First-principles data

According to PET-OMAD-S (machine-learned potential), the (010) surface of IrRhPd2 (C2/m) (8.1 Å film) has a surface energy γ of 2.3 J/m^2. According to DFT (LDA), the (001) surface of MgCuAl2 (Cmcm) (14.2 Å film) (remark: doubtful: it includes the strain energy of another functional's geometry) has a surface energy γ of 1.7 J/m^2. At the PBE+D3 level, a (11-20)-oriented zinc silicon nitride surface (No. 156) (slab thickness = 9.1 Å) (remark: doubtful: it includes the strain energy of another functional's geometry) shows a surface energy γ of 1.3 J/m^2. According to r²SCAN+D3(BJ), a (11-20)-oriented calcium subnitride surface (No. 166) (slab thickness = 8.9 Å) (remark: doubtful: it includes the strain energy of another functional's geometry) has a surface energy γ of 1.1 J/m^2. At the DFT (PBEsol) level, a (11-20)-oriented AlN4Sc3 surface (No. 166) (slab thickness = 4.7 Å) shows a surface energy γ of 3.1 J/m^2. According to PET-OMAD-S (machine-learned potential), the (0001) surface of Mo3InTe3 (P63/m) (11.4 Å film) has a surface energy γ of 0.9 J/m^2. At the DFT (PBEsol) level, the (110) surface of NaPtInPb (F-43m) (4.9 Å film) shows a surface energy γ of 0.3 J/m^2. At the DFT (PBE) level, a (11-20)-oriented sodium metaniobate surface (No. 161) (slab thickness = 8.2 Å) (remark: doubtful: it includes the strain energy of another functional's geometry) shows a surface energy γ of 1.0 J/m^2. At the SevenNet-0 (machine-learned potential) level, a (1 1 0)-oriented MnRh surface (No. 221) (slab thickness = 10.6 Å) shows a surface energy γ of 1.5 J/m^2. At the PET-OMat-S (machine-learned potential) level, a (1 0 0)-oriented In3Mg surface (No. 139) (slab thickness = 6.9 Å) shows a surface energy γ of 0.4 J/m^2. According to SevenNet-l3i5 (machine-learned potential), the (110) surface of TiTaSi4 (F222) (8.2 Å film) has a surface energy γ of 2.3 J/m^2. According to DFT (r2SCAN), a (1 0 0)-oriented Al3Sn surface (No. 139) (slab thickness = 6.4 Å) (remark: doubtful: it includes the strain energy of another functional's geometry) has a surface energy γ of 0.6 J/m^2.